Calculated properties

Within HSE06, TiRu$_2$Ni in P4/mmm is found to have a calculated band-gap energy of 0.00 eV.
Within SevenNet-0 (machine-learned potential), La$_5$LuIn$_2$N$_2$ in I4/mmm is found to have a formation energy per atom of -0.93 eV/atom.
Within PBEsol, Nb4Au in C2/m is found to have a calculated band-gap energy of 0.00 eV.
Within r2SCAN, Na$_3$SH in Pm$\bar{3}$m is found to have a calculated band-gap energy of 4.04 eV.
Ca$_2$Mn$_4$N$_2$AsP in Amm2 was studied in LDA (remark: not the ground state; doubtful: it includes the strain energy of another functional's geometry), where its formation energy per atom equals -0.91 eV/atom.
ordered In$_{0.5}$Al$_{0.5}$N in R$\bar{3}$m (+2.4% biaxial strain in the (0001) plane) was studied in r2SCAN, where its strain along the (0001) plane normal equals -0.873 %.
Hf$_2$SnS$_4$Se$_2$ in Cm was studied in r2SCAN+D3(BJ), where its ρ equals 5.873 g/cm^3, its ⟨d$_{NN}$⟩ equals 2.558 Å, its lattice constant a equals 6.416 Å, its b equals 11.05 Å, its lattice parameter c equals 6.074 Å and its conventional unit-cell parameter β equals 90.33 °.
ScInWO$_6$ in P$\bar{3}$1c was studied in r2SCAN+D3(BJ)-ATM, where its formation energy per atom equals -2.63 eV/atom.